{"compound": "CCCO* fragmentation step giving C2* + CO* on an Ru(10-15) slab", "method": "r2SCAN+rVV10//rev-vdW-DF2", "remark": "not checked against measurements", "reaction energy relative to isolated adsorbed species, without coadsorbate interactions [eV]": -1.21}